TbMnHg3 [Pm-3m] | GGA-PBE | average volume per atom 23 Å³ per atom